DFT results

clean (100) facet of the cubic polymorph of TaN (distorted structure), surface Ta atom (bonded to H and 5 N; 0.5 Å below the adsorbate-free surface's top heavy atom) beside reacted AsH3 (split into AsH2 (on Ta) and H (on Ta)), at a coverage of 0.65/nm² | r²SCAN ΔSCF on r²SCAN+rVV10 geometries (remark: its lab check passed, but had no case like this; the thin slab distorts; the surface is metastable, as it has a lower form; the slab is probably too thin, so it may be 0.4 eV off; other products may be lower) | tantalum 4f7/2 core-electron binding energy shift (ΔCEBE) from the same level in the substrate -0.16 eV | initial-state Ta 4f7/2 chemical shift referenced to the substrate signal -0.32 eV | Ta 4f7/2 XPS shift due to final-state effects, measured from the substrate's own peak 0.16 eV